At the PET-OMat-S (machine-learned potential) level, ordered Ba₀.₅Sr₀.₅TiO₃ in Fm-3m, #225 (-0.75% uniaxial deformation along [111]) shows an energy relative to the unstrained cell of 0.613 meV/atom and a uniaxial stress, positive in tension of -2.086 GPa.

At the DFT (LDA) level, NbSi₂C₂Sn in Imm2, #44 (under 3 GPa) shows a density of states within about 0.2 eV of the Fermi level of 0.461 states/eV per atom.

According to PET-OMat-S (machine-learned potential), ordered In₀.₅Al₀.₅N in Pna2₁, #33 has a formation energy of -0.70 eV/atom.

At the DFT-PBEsol level, Ir5NiGe3Si3 in Imm2 shows a density of 12.67 g/cm³, a mean distance to the nearest neighbour of 2.376 Å, a lattice constant a of 3.870 Å, a lattice constant b of 15.02 Å, a lattice constant c of 5.961 Å and a mean distance from the Ir site to its first shell of neighbours of 2.826 Å.

At the DFT-PBE level, Co₂NCl in P3m1, #156 (remark: doubtful) shows a net magnetic moment of 0.28 μB/atom.

According to DFT-PBE, SrSiN₂ in P4/nmm, #129 (remark: doubtful) has a density of states within about 0.2 eV of the Fermi level of 0.081 states/eV per atom.

According to PET-OMAD-S (machine-learned potential), ReTiNb₂ in P2/m, #10 ((001) biaxial strain, ε∥ = +2.4%, ε⊥ = 0) has a lowest optical phonon at the zone centre (negative if imaginary) of 135.1 cm⁻¹.

At the DFT-PBEsol level, AuGa3 in Amm2 (+4.5% biaxial strain in the (001) plane) shows a lattice constant a of 6.252 Å, a lattice constant b of 2.994 Å, a lattice constant c of 7.847 Å, a density of 9.183 g/cm³, a mean distance to the nearest neighbour of 2.669 Å and a shortest distance from Ga to its first shell of neighbours of 2.662 Å.

According to DFT-PBE, Pb7C3Ge4 in R3m has a formation energy of 0.90 eV/atom.

According to DFT-PBE, BaVO2S in Pmm2 (+2.25% uniaxial strain along [010]) has a net magnetic moment of 0.20 μB/atom.

At the PBE+U level, Fe₂As₃O₁₀ in P2₁/m, #11 shows a formation energy of -1.64 eV/atom.

At the revTPSS level, NbTa₂CN₂ in Ima2, #46 shows a density of states within about 0.4 eV of the Fermi level of 0.229 states/eV per atom.